DFT results

Mg₂Ge₂C₂SeS (Fmm2, No. 42) / r2SCAN / energy of mixing from MgGeCS and MgGeCSe in the Pmm2 structure: 3.225 meV/atom